Computed values

InCoTi2 (F-43m) by PBEsol => density of states N(E) averaged over approximately EF ± 0.2 eV 0.840 states/eV per atom, average vF 1.451 10⁵ m/s, spin polarization around the Fermi energy 98.47 %, highest spin moment of any atom 1.098 μB
Al2Zn2Sr (I4/mmm) by r2SCAN+rVV10 => density of states N(E) averaged over approximately EF ± 0.2 eV 0.340 states/eV per atom
Sn6SiC (P3m1) by HISS+SOC => density of states N(E) averaged over approximately EF ± 0.2 eV 0.118 states/eV per atom
Zn2Ag (P-3m1), in the PtZn2 lattice by PBEsol => density of states N(E) averaged over approximately EF ± 0.2 eV 0.247 states/eV per atom, average vF 11.96 10⁵ m/s
Cu2ZnBaP2 (P-3m1) by r2SCAN+SOC => density of states N(E) averaged over approximately EF ± 0.2 eV 0.071 states/eV per atom
TiIr7 (Fm-3m), -1% biaxial strain in the (001) plane by OFR2 => density of states N(E) averaged over approximately EF ± 0.2 eV 0.601 states/eV per atom, ΔE vs. the undeformed cell 5.879 meV per atom, avg. in-plane stress (+ = tension) -6.588 GPa
HgGaSSe (R3m) by r2SCAN+D4 => density of states N(E) averaged over approximately EF ± 0.2 eV 0.552 states/eV per atom
WPt5 (P-62m) by PBEsol => density of states N(E) averaged over approximately EF ± 0.2 eV 1.071 states/eV per atom, GH 83.05 GPa, VRH Young's modulus 228.5 GPa, elastic tensor component C11 456.1 GPa, elastic tensor component C12 233.5 GPa, elastic tensor component C13 226.2 GPa